Computed values

With DFT (PBEsol), we obtain for Co5Pd3Si8 [Cm] a calculated electronic band gap of 0.00 eV.

Calculations on zinc-blende germanium carbide [F-43m] with DFT-LDA (remark: doubtful: it includes the strain energy of another functional's geometry) yield an E_form of 0.43 eV/atom.